At the DFT-HSE06 level, potassium at the zinc position in magnesium zinc selenide (MgZn7Se8) (#216) (alloy with ordered site occupancy, 4b crystallographic site with 4 adjacent selenium atoms, 2.47 Å away on average) shows a distance between K and its nearest neighbor Se in the +1 charge state of 2.90 Å, an off-center displacement of K (charge state +1) of 1.77 Å, a distance between K and its nearest neighbor Se in the 0 charge state of 2.88 Å, an off-center displacement of K (charge state 0) of 0.65 Å, a distance between K and its nearest neighbor Se in the -1 charge state of 2.87 Å and an off-center displacement of K (charge state -1) of 0.21 Å.